We ran r2SCAN+rVV10 on ThCCl (P-3m1) and found that its formation energy is -1.21 eV per atom.